r2SCAN+rVV10 predicts that a top Ga atom (originally bonded to 6 F) carrying 1 HCOO (the surface has 1 F fewer) on hexacoordinate site on the (011̄2) face of GaF₃ (lateral cell area of 2.01 nm²) (remark: a state may be metastable) has an atoms-in-molecules (AIM) Bader charge of Ga of 2.22 e, a summed ligand Bader charge of -0.62 e, a distance the Ga atom is displaced outwards of -0.10 angstrom, a shortest bond length between the Ga atom and the surface of 1.88 angstrom and a number of unbroken bonds between the Ga atom and the surface of 5.